First-principles data

Hf3TaS2Te3Se3 (space group Pm)
functional: DFT-LDA
remark: doubtful: it includes the strain energy of another functional's geometry
energy of mixing from Hf3TaS2Se6 and Hf3TaS2Te6 in the P2/m structure: 8.402 meV/atom